Simulation summary

Q: What does r²SCAN give for the point defect Zn_Si (site 3 of 3) in Y2Ir3Si5 [#15] (1 in 20)?
A: The density of states N(E) averaged over approximately EF ± 0.4 eV is 0.300 states/eV per atom.

Task: estimate the r2SCAN+D3(BJ)-ATM result for the neutral point defect V_La in MgLa2MoO6 [#148] (30-atom cell).
Answer: density of states N(E) averaged over approximately EF ± 0.4 eV 0.275 states/eV per atom, DOS spin polarization near EF 78.66 %, net magnetic moment of the simulation cell (spin only) 3 μB and highest spin moment of any atom 0.888 μB